DFT (r2SCAN) run on Rh2CdGa [P4/mmm] finished: Rh 4d contribution to N(E_F) in states per eV per Rh atom = 0.49, Cd 4d contribution to N(E_F) in states per eV per Cd atom = 0.012, Ga 4s contribution to N(E_F) in states per eV per Ga atom = 0.014, Ga 4p contribution to N(E_F) in states per eV per Ga atom = 0.12
DFT (r2SCAN) run on Y2Rh3Ga5 [Ibam] finished: Y 4d contribution to N(E_F) in states per eV per Y atom = 0.51, Rh 4d contribution to N(E_F) in states per eV per Rh atom = 0.31, Ga 4s contribution to N(E_F) in states per eV per Ga atom = 0.028, Ga 4p contribution to N(E_F) in states per eV per Ga atom = 0.28
DFT (r2SCAN) run on tetragonal TiRhAu₂ [P4/nmm] finished: Ti 3d contribution to N(E_F) in states per eV per Ti atom = 1.27, Rh 4d contribution to N(E_F) in states per eV per Rh atom = 0.35, Au 5d contribution to N(E_F) in states per eV per Au atom = 0.12
DFT (r2SCAN) run on monoclinic Mg₃AgAu [C2/m] finished: Ag 4d contribution to N(E_F) in states per eV per Ag atom = 0.025, Au 5d contribution to N(E_F) in states per eV per Au atom = 0.040